First-principles data

TASK run on Zr3AlC (Cmcm), neutral C interstitial, 30-atom cell finished: density of states within about 0.4 eV of the Fermi level = 0.508 states/eV per atom
r2SCAN meta-GGA run on MgIrZn (C2/m) finished: density of states within about 0.4 eV of the Fermi level = 0.520 states/eV per atom